Computed values

Ta3NbW2Cu2 (space group Pmm2) by optB88-vdW → DOS within ~0.2 eV of EF 0.859 states/eV per atom
C6H3Cl3 (space group C2/c), pressure: 1 GPa by r²SCAN+rVV10 → hole effective mass (harmonic mean over directions) 1.610 m₀